Ag7Al in Pmmm, Pb-on-Ag substitution (Pb(Ag)) (site 3 of 4), 1 in 28 | PBEsol | average DOS within approximately ±0.4 eV of the Fermi level: 0.277 states/eV per atom
Sc3As2 in Pnma | r2SCAN+D3(BJ) | theoretical bandgap: 0.00 eV
Rb2NaHgF6 in Fm-3m, Ag-on-Hg substitution (Ag(Hg)), 1 in 4 | HSE06 (remark: doubtful: the average over energy may be far from the value at the Fermi level itself, and can even change the other way) | average DOS within approximately ±0.4 eV of the Fermi level: 0.470 states/eV per atom
Ni12AlSi3 in P4/mmm, Pt-on-Ni substitution (Pt(Ni)) (site 3 of 5), 8.33% Pt | r2SCAN | average DOS within approximately ±0.4 eV of the Fermi level: 0.704 states/eV per atom
V3Mo2Pd in P4/mmm | PBEsol | heat of formation: -0.11 eV/atom
HfSnGeSiO8 in Imm2 | PBEsol | heat of formation: -2.40 eV/atom
Ru3Al2B2 in Cmmm | PBEsol | average DOS within approximately ±0.4 eV of the Fermi level: 0.425 states/eV per atom
CdZn2Se2Te in Cm | LDA | theoretical largest gap near EF: 0.567 eV | theoretical energy of the lowest unoccupied state relative to the highest occupied state: 0.567 eV